r²SCAN predicts that a Ga atom (bonded to 4 O; 3.57 Å from the defect) at an O vacancy (charge 0; the missing O was bonded to 3 Ga; nearest metals Ga at 1.5 Å, Ga at 1.6 Å, Ga at 2.2 Å, Ga at 3.1 Å and Zn at 3.5 Å) in amorphous Ga-Zn mixed oxide with a molar Ga-to-Zn ratio of 5:1 (remark: such values missed their lab check; a learned potential made the glass) has a quadrupole coupling C_Q of ⁷¹Ga of -16.3 MHz and a field-gradient asymmetry η of 0.76.

HSE06 on r2SCAN geometries predicts that a Ga atom (bonded to 4 O; 3.62 Å from the defect) at an O vacancy holding one H (charge +1; as H on metal; the missing O was bonded to 1 In, 1 Ga and 2 Zn; nearest metals Zn at 1.8 Å, Zn at 1.9 Å, In at 2.2 Å, Ga at 2.3 Å and Zn at 3.4 Å) in amorphous In-Ga-Zn oxide (In:Ga:Zn = 2:1:3) (remark: such values missed their lab check; a learned potential made the glass) has a quadrupole coupling C_Q of ⁷¹Ga of 15.3 MHz.

HSE06 on r2SCAN geometries gives a Ga atom (with a share of the trapped electrons; neighbours O at 1.90, 1.96 and 2.01 Å; nearest metal Ga at 2.62 Å; 1.43 Å from the defect) at an O vacancy with one H 2.9 Å away (charge -1; as H on metal; the missing O was bonded to 1 In and 2 Ga; the metals nearest to the vacant site are Ga at 1.4 Å, Ga at 1.6 Å, In at 2.2 Å, Ga at 2.8 Å and Ga at 3.5 Å) in a-InGaZnO (In:Ga:Zn = 2:3:1) (remark: such values missed their lab check; a learned potential made the glass; metals trap two of the electrons, and in HSE06 such forms are almost never as stable as charge +1) a quadrupole coupling C_Q of ⁷¹Ga of -23.5 MHz and a field-gradient asymmetry η of 0.22.

LAK on r2SCAN geometries predicts that a Ga atom (bonded to 5 O; 3.98 Å from the defect) at an O vacancy (charge +2; the missing O was bonded to 3 In; nearest metals In at 2.7 Å, In at 2.7 Å, Ga at 2.8 Å, In at 2.9 Å and In at 3.2 Å) in amorphous In-Ga mixed oxide with a molar In-to-Ga ratio of 1:1 (remark: such values missed their lab check; a learned potential made the glass) has a quadrupole coupling C_Q of ⁷¹Ga of -18.2 MHz.

r²SCAN predicts that a Ga atom (bonded to 5 O; 3.92 Å from the defect) at an O vacancy holding two H (charge 0; as two H on metals; the missing O was bonded to 2 In and 1 Ga; nearest metals Ga at 1.9 Å, Ga at 2.7 Å, In at 2.9 Å, Ga at 3.2 Å and In at 3.3 Å) in amorphous In-Ga mixed oxide with a molar In-to-Ga ratio of 1:2 (remark: such values missed their lab check; a learned potential made the glass) has a quadrupole coupling C_Q of ⁷¹Ga of 15.5 MHz and a field-gradient asymmetry η of 0.43.

r²SCAN gives a Ga atom (bonded to 4 O at 1.81 to 1.87 Å) (the 3rd highest in coupling of 3 such) in amorphous Ga-Zn mixed oxide with a molar Ga-to-Zn ratio of 2:1 (pristine structure from quench run 5) (remark: such values missed their lab check; a learned potential made the glass) a quadrupole coupling C_Q of ⁷¹Ga of -13.6 MHz and a field-gradient asymmetry η of 0.88.

r²SCAN gives a Ga atom (with a share of the trapped electrons; neighbours O at 1.90, 1.93, 2.16 and 2.19 Å; nearest metal Zn at 2.78 Å; 1.78 Å from the defect) at an O vacancy with one H 2.4 Å away (charge -1; as H on metal; the missing O was bonded to 1 Ga and 3 Zn; the metals nearest to the vacant site are Zn at 1.6 Å, Ga at 1.8 Å, Zn at 2.0 Å, Zn at 2.5 Å and Zn at 3.5 Å) in amorphous Ga-Zn mixed oxide with a molar Ga-to-Zn ratio of 1:2 (remark: such values missed their lab check; a learned potential made the glass; metals trap two of the electrons, and in HSE06 such forms are almost never as stable as charge +1) a quadrupole coupling C_Q of ⁷¹Ga of 16.5 MHz and a field-gradient asymmetry η of 0.70.

r²SCAN predicts that a Ga atom (bonded to 5 O; 3.69 Å from the defect) at an O vacancy holding one H (charge -1; as H on metal; the missing O was bonded to 2 Ga; nearest metals Ga at 1.9 Å, Ga at 2.3 Å, Zn at 2.6 Å, Ga at 2.9 Å and Zn at 3.0 Å) in amorphous In-Ga-Zn oxide (In:Ga:Zn = 1:4:1) (remark: such values missed their lab check; a learned potential made the glass; metals trap two of the electrons, and in HSE06 such forms are almost never as stable as charge +1) has a quadrupole coupling C_Q of ⁷¹Ga of 14.2 MHz and a field-gradient asymmetry η of 0.34.

HSE06 on r2SCAN geometries predicts that a Ga atom (bonded to 4 O; 2.44 Å from the defect) at an O vacancy with one H 4.0 Å away (charge -1; as H on metal; the missing O was bonded to 4 In; the metals nearest to the vacant site are In at 1.7 Å, In at 1.9 Å, In at 2.0 Å, Zn at 3.7 Å and Ga at 3.8 Å) in a-InGaZnO (In:Ga:Zn = 4:1:1) (remark: such values missed their lab check; a learned potential made the glass; metals trap two of the electrons, and in HSE06 such forms are almost never as stable as charge +1) has a quadrupole coupling C_Q of ⁷¹Ga of 15.0 MHz.

LAK on r2SCAN geometries gives a Ga atom (neighbours O at 1.91, 1.93, 2.05, 2.07 and 2.13 Å; H at 1.62 Å; nearest metal In at 2.97 Å; 1.62 Å from the defect) at an O vacancy with one H 3.5 Å away (charge -1; as H on metal; the missing O was bonded to 3 In and 1 Ga; the metals nearest to the vacant site are In at 1.6 Å, In at 1.8 Å, In at 2.2 Å, Zn at 3.5 Å and Ga at 3.6 Å) in amorphous InGaZnO₄ (remark: such values missed their lab check; a learned potential made the glass; metals trap two of the electrons, and in HSE06 such forms are almost never as stable as charge +1; the sign means little, as η is near 1) a quadrupole coupling C_Q of ⁷¹Ga of 19.5 MHz and a field-gradient asymmetry η of 0.98.

r²SCAN predicts that a Ga atom (bonded to 5 O; 3.85 Å from the defect) at interstitial H (charge -1; as a hydroxyl; nearest metals Ga at 2.4 Å, Ga at 2.5 Å, Ga at 2.6 Å, Ga at 2.6 Å and Ga at 2.9 Å) in amorphous Ga₂O₃ (remark: such values missed their lab check; a learned potential made the glass; metals trap two of the electrons; includes a lasting rearrangement of the glass) has a quadrupole coupling C_Q of ⁷¹Ga of -14.8 MHz and a field-gradient asymmetry η of 0.86.

r²SCAN predicts that a Ga atom (bonded to 5 O; 3.66 Å from the defect) at an O vacancy (charge +2; the missing O was bonded to 2 In, 1 Ga and 1 Zn; nearest metals In at 2.3 Å, In at 2.5 Å, Ga at 2.5 Å, Zn at 2.5 Å and In at 3.3 Å) in a-InGaZnO (In:Ga:Zn = 1:2:1) (remark: such values missed their lab check; a learned potential made the glass) has a quadrupole coupling C_Q of ⁷¹Ga of 12.8 MHz and a field-gradient asymmetry η of 0.11.

LAK on r2SCAN geometries gives a Ga atom (bonded to 4 O; 3.34 Å from the defect) at an O vacancy (charge 0; the missing O was bonded to 2 In and 2 Zn; nearest metals Zn at 1.6 Å, Zn at 1.7 Å, In at 2.0 Å, In at 2.3 Å and Ga at 3.3 Å) in amorphous In-Ga-Zn oxide (In:Ga:Zn = 5:1:3) (remark: such values missed their lab check; a learned potential made the glass; the structure isn't a minimum in HSE06) a quadrupole coupling C_Q of ⁷¹Ga of -9.0 MHz.

HSE06 on r2SCAN geometries gives a Ga atom (bonded to 4 O at 1.82 to 1.88 Å) in amorphous In-Ga-Zn oxide (In:Ga:Zn = 1:3:6) (defect-free, quenched sample 5) (remark: such values missed their lab check; a learned potential made the glass) a quadrupole coupling C_Q of ⁷¹Ga of -12.7 MHz.

HSE06 on r2SCAN geometries predicts that a Ga atom (with a share of the trapped electrons; neighbours O at 1.87, 1.89 and 1.96 Å; nearest metal Zn at 2.37 Å; 2.72 Å from the defect) at an O vacancy holding one H (charge -1; as H on metal; the missing O was bonded to 1 Ga and 2 Zn; nearest metals Zn at 1.5 Å, Zn at 2.1 Å, Ga at 2.7 Å, Ga at 2.9 Å and Ga at 3.4 Å) in amorphous Ga-Zn mixed oxide with a molar Ga-to-Zn ratio of 1:1 (remark: such values missed their lab check; a learned potential made the glass; metals trap two of the electrons; the sign means little, as η is near 1) has a quadrupole coupling C_Q of ⁷¹Ga of -25.1 MHz and a field-gradient asymmetry η of 0.98.

r²SCAN predicts that a Ga atom (bonded to 5 O at 1.86 to 2.11 Å) in amorphous In-Ga mixed oxide with a molar In-to-Ga ratio of 3:1 (pristine structure from quench run 5) (remark: such values missed their lab check; a learned potential made the glass) has a quadrupole coupling C_Q of ⁷¹Ga of -12.2 MHz and a field-gradient asymmetry η of 0.74.

r²SCAN gives a Ga atom (bonded to 4 O; 3.99 Å from the defect) at an O vacancy holding two H (charge 0; as two H on metals; the missing O was bonded to 4 Zn; nearest metals Zn at 2.0 Å, Zn at 2.1 Å, Zn at 2.4 Å, Zn at 2.8 Å and Zn at 2.9 Å) in amorphous Ga-Zn mixed oxide with a molar Ga-to-Zn ratio of 1:5 (remark: such values missed their lab check; a learned potential made the glass; includes a lasting rearrangement of the glass) a quadrupole coupling C_Q of ⁷¹Ga of -11.3 MHz and a field-gradient asymmetry η of 0.60.

HSE06 on r2SCAN geometries predicts that a Ga atom (bonded to 5 O; 2.52 Å from the defect) at interstitial H (charge +1; as a hydroxyl; nearest metals Ga at 2.4 Å, Ga at 2.5 Å, Ga at 2.9 Å, In at 3.0 Å and Ga at 3.1 Å) in amorphous In-Ga oxide (In:Ga = 1:5) (remark: such values missed their lab check; a learned potential made the glass; includes a lasting rearrangement of the glass) has a quadrupole coupling C_Q of ⁷¹Ga of 23.0 MHz.

r²SCAN gives a Ga atom (bonded to 5 O at 1.87 to 1.99 Å) in a-InGaZnO (In:Ga:Zn = 3:2:1) (pristine structure from quench run 8) (remark: such values missed their lab check; a learned potential made the glass) a quadrupole coupling C_Q of ⁷¹Ga of -13.9 MHz and a field-gradient asymmetry η of 0.15.

r²SCAN gives a Ga atom (bonded to 4 O; 3.82 Å from the defect) at an O vacancy (charge 0; the missing O was bonded to 1 In, 1 Ga and 1 Zn; nearest metals Ga at 1.6 Å, In at 1.6 Å, Zn at 2.0 Å, In at 3.3 Å and Zn at 3.4 Å) in a-InGaZnO (In:Ga:Zn = 2:1:2) (remark: such values missed their lab check; a learned potential made the glass) a quadrupole coupling C_Q of ⁷¹Ga of 27.9 MHz and a field-gradient asymmetry η of 0.13.